DFT results

lanthanum bismuth sulfide (La4Bi2S9) (Pnma), fluorine on the sulfur site, on the 4c site with fractional coordinates (0.5, 0.25, 0.61) by HSE06 → (+/-) level relative to the valence band maximum 1.26 eV, (+/-) level's depth below the conduction band minimum 0.45 eV
NASICON-type rubidium zirconium phosphate, carbon on the oxygen site, at (0.05, 0.21, 0.2), Wyckoff 36f by r²SCAN with HSE06 band edges (remark: further charges may be stable) → (4+/2+) level relative to the valence band maximum 1.46 eV, (4+/2+) level's depth below the conduction band minimum 4.86 eV, (2+/0) level relative to the valence band maximum 2.50 eV, (2+/0) level's depth below the conduction band minimum 3.82 eV, (0/-) level relative to the valence band maximum 4.01 eV, (0/-) level's depth below the conduction band minimum 2.32 eV
Rb2Cd(SeO3)2 (R-3m), In on Cd's site by HSE06 → (+/-) level relative to the valence band maximum 3.96 eV, (+/-) level's depth below the conduction band minimum 1.49 eV
lithium orthogermanate (Cmcm), germanium-on-lithium antisite, 8e (0.16, 0, 0) by r²SCAN with HSE06 band edges (remark: further charges may be stable) → (3+/+) level relative to the valence band maximum 2.46 eV, (3+/+) level's depth below the conduction band minimum 3.74 eV, (+/0) level relative to the valence band maximum 4.92 eV, (+/0) level's depth below the conduction band minimum 1.28 eV, (0/-) level relative to the valence band maximum 5.12 eV, (0/-) level's depth below the conduction band minimum 1.07 eV
4H-silicon carbide, pair made of titanium on the silicon site and sulfur on the carbon site by HSE06 → (2+/+) level relative to the valence band maximum 1.87 eV, (2+/+) level's depth below the conduction band minimum 1.27 eV, (+/0) level relative to the valence band maximum 2.68 eV, (+/0) level's depth below the conduction band minimum 0.46 eV
pseudowollastonite-type YSiO2N (C2/c), nitrogen-on-oxygen antisite, at (0.16, 0.48, 0.7), Wyckoff 8f by HSE06 (remark: By its imaginary polar vibration the perfect crystal would distort at 0 K, and these numbers are for the undistorted form) → (+/0) level relative to the valence band maximum 1.04 eV, (+/0) level's depth below the conduction band minimum 4.73 eV, (0/-) level relative to the valence band maximum 1.37 eV, (0/-) level's depth below the conduction band minimum 4.40 eV
Ba3As2P4O16 (C2/c), Sn on As's site by r²SCAN with HSE06 band edges (remark: further charges may be stable) → (+/-) level relative to the valence band maximum 2.33 eV, (+/-) level's depth below the conduction band minimum 3.83 eV
Cu2ZnSnSe3S (P1), fluorine on the sulfur site by HSE06 → (+/-) level relative to the valence band maximum 0.66 eV, (+/-) level's depth below the conduction band minimum 0.24 eV